DFT results

Q: What does PBEsol give for the FeV(110) surface in Pm-3m (6.0 Å film) (remark: doubtful)?
A: The maximum local spin moment is 0.670 μ_B.